DFT results

- a-Al2O3 with a surface OH coverage of 7.2 per nm², reaction C4H11O3Si* + H* → Si(nBu)(OH)3 at a full inhibitor layer of butyltrihydroxysilane (bound by Si(nBu)(OH)3 + OH* → SiC4H11O3* + H2O; 3.6 per nm²), A = 1.11 nm² per cell: HSE06-D3(BJ)//r2SCAN+rVV10 (remark: r2SCAN+rVV10 missed its lab check on layers' densities and losses; one patch of a glass that a learned potential made; the slab has a lower form) energy barrier 0.91 eV, reaction energy ΔE, products in the adsorbed state 0.67 eV, reaction energy with products at infinite separation 2.68 eV, desorption energy of the gaseous by-product 2.00 eV
- Ge(110) with H termination away from the reaction site, reaction Ge2H6(g) → GeH3* + GeH3* (dissociative adsorption) at two bonded surface atoms (bare Ge and bare Ge), A = 1.36 nm² per surface cell: HSE06-D3(BJ)//r2SCAN+rVV10 (remark: r2SCAN+rVV10 missed its lab check on barriers) surface reaction barrier from the adsorbed reactant, E_act 0.79 eV, transition state energy with respect to the isolated reactants 0.17 eV, effective energy barrier (largest climb from any state to any later state on the path) 0.79 eV
- Si(110) with H termination away from the reaction site, reaction GeCl4(g) → GeCl3* + Cl* (dissociative adsorption) at two bonded surface atoms (bare Si and bare Si), A = 1.25 nm² per surface cell: r2SCAN+rVV10 (remark: this method missed its lab check on barriers) surface reaction barrier from the adsorbed reactant, E_act 0.09 eV, transition state energy with respect to the isolated reactants -0.29 eV, energy barrier of the reverse step 2.70 eV, effective energy barrier (largest climb from any state to any later state on the path) 0.09 eV
- β-Si3N4(0001) with 6.0 OH and 6.0 NH per nm², etch step (*N)2(*NH)Si(OH) + HCl(g) → (*N)(*NH)SiCl(OH) + *NH (HCl breaking the Si-N back bond (to *N)), 1.50 nm² cell: HSE06-D3(BJ)//r2SCAN+rVV10 with a CCSD(T) cluster correction (remark: r2SCAN+rVV10 missed its lab check on barriers; the surface is metastable, as it has a lower form) E(TS) − E(adsorbed reactants) 3.17 eV, barrier height relative to the separated reactants 2.85 eV, Ea,rev (from an intermediate) 2.51 eV
- α-cristobalite SiO2(101) with 4.9 single silanols per nm², reaction O-H* + NiCp2 → O-Ni(C5H5)* + CpH (first ligand exchange), 1.63 nm² cell: HSE06-D3(BJ)//r2SCAN+rVV10 (remark: r2SCAN+rVV10 missed its lab check on barriers) surface reaction barrier from the adsorbed reactant, E_act 1.00 eV, transition state energy with respect to the isolated reactants 0.29 eV, reverse barrier from the adsorbed products 0.54 eV, ΔE‡_overall, largest rise from any state to a subsequent one, desorption step included 1.13 eV
- a-Si2N2O, reaction Si-N + HF → Si-F + H-N of one molecule with one Si-N bond, for the bond with the lowest-energy transition state found: rev-vdW-DF2 on r2SCAN+rVV10 geometries (remark: barely checked against measurements; a learned potential made the glass; probably about 0.2 eV too low, to judge by coupled cluster on molecules; the molecule may have easier ways to react; the attacked bond doesn't fully break) activation energy relative to the molecule's lowest-energy state next to the bond 0.38 eV
- amorphous HfF4, ligand transfer F* + BCl3 → Cl* + BFCl2, which hands Cl to a top Hf atom (originally bonded to 6 F), surface area of 1.39 nm² per cell: HSE06-D3(BJ)//r2SCAN+rVV10 (remark: r2SCAN+rVV10 missed its lab check on barriers; a ligand has nearly transferred in the adsorbed state; a lower path may exist; much of the barrier may be the way back from a partly reacted state; one site of one small amorphous model) forward activation barrier starting from the adsorbed reactant 0.15 eV
- otherwise H-passivated Si(001)-2×1 surface, reaction I* + H* → HI(g) (recombinative desorption) at neighbouring atoms of two dimers in one row (Ge-I and Ge-H), A = 2.36 nm² per surface cell: HSE06-D3(BJ)//r2SCAN+rVV10 (remark: r2SCAN+rVV10 missed its lab check on barriers; no saddle was found) energy barrier 2.85 eV
- Co(0001) (clean surface), reaction BuPO3H2 → O2P(OH)Bu* + H* (by O-H scission; BuPO3H2 = butylphosphonic acid), A = 1.47 nm² per cell: rev-vdW-DF2//r2SCAN+rVV10 (remark: r2SCAN+rVV10 missed its lab check on barriers) ETS − EIS, with the adsorbed state as initial state (IS) 0.32 eV, TS energy relative to separated reactants -0.93 eV
- Ru(0001) with 4.0 F per nm² on its terrace, etch step *RuO2 + *F → RuO2F(g) (the Ru is an adatom, and takes F from the terrace), 1.01 nm² cell: rev-vdW-DF2//r2SCAN+rVV10 (remark: not checked against measurements; a lower path may exist; a structure isn't fully relaxed; the products lie above the transition state; the saddle covers only part of the step) activation barrier relative to the initial state 0.26 eV
- pristine (100) surface of TiN, reaction [C4H7O]* + Ru(chd)(CO)3 → [C4H7O]Ru(chd)(CO)2* + CO (Ru(chd)(CO)3 = tricarbonyl(1,3-cyclohexadiene)ruthenium) at a full inhibitor layer of butanal (bound by butanal → C4H7O* + ½ H2; 5.6 per nm²), A = 1.78 nm² per cell: rev-vdW-DF2//r2SCAN+rVV10 (remark: not checked against measurements; from a constrained structure, not a true saddle; its electronic state is in doubt) ETS − EIS, with the adsorbed state as initial state (IS) 5.08 eV
- a-HfO2 with a surface OH coverage of 6.7 per nm², reaction C5H13O3Si* + H2O → C5H14O3Si + OH* at a full inhibitor layer of trimethoxy(propyl)silane (bound by Si(nPr)(OMe)3 + H* → SiC5H13O2* + CH4O; 2.5 per nm²), A = 1.19 nm² per cell: ωB97M-V//r2SCAN+rVV10 (remark: r2SCAN+rVV10 missed its lab check on layers' densities and losses; one patch of a glass that a learned potential made) ETS − EIS, with the adsorbed state as initial state (IS) 0.98 eV, TS energy relative to separated reactants 0.27 eV, final-state energy with products adsorbed, relative to reactants at infinite separation 0.02 eV, E(separated products) − E(separated reactants) 1.02 eV, desorption energy of the gaseous by-product 1.01 eV